[DFT-PBEsol] Pt2Co2SiGe (space group P4mm), Ga substituting for Si, 1 in 4: density of states N(E) averaged over approximately E_F ± 0.4 eV = 0.989 states/eV per atom, spin polarisation of the electronic states near the Fermi level = -19.95 %, total magnetization of the cell = 2.003 μ_B, maximum local spin moment = 0.344 μ_B
[DFT-PBEsol] monoclinic Lu2ZnO4 (space group C2/m), Al substitutional on Zn, 1 out of 4: calculated largest spacing between adjacent energy levels near the Fermi level = 1.597 eV, calculated electronic gap between occupied and empty levels = 0.000 eV